Computed values

formula, case, method, remark, result
elementary step Al(CH3)3* → Al(CH3)2* + CH3* over the Al termination of RuAl(100) in the presence of preadsorbed fluorine (13.0 atoms/nm²), 1.07 nm² surface supercell, RPBE//rev-vdW-DF2, "the surface itself rearranges; the layer rearranges into a higher form than its reference, and a lower one may exist; an earlier saddle may be higher", reverse activation barrier from the separately adsorbed products 1.01 eV
the reaction SiH2Cl2* → SiH2Cl* + Cl* on Co/Si-terminated CoSi(100) precovered with 2.6 acac per nm², "1.56 nm² cell, acac: acetylacetonate", optB88-vdW//rev-vdW-DF2, "the same calculation in rev-vdW-DF2 missed its lab check on clean surfaces' barriers; the barrier may be too low, as DFT didn't follow the whole path", reverse activation barrier from the separately adsorbed products 1.49 eV; energy of the transition state relative to the gas-phase reactant 0.45 eV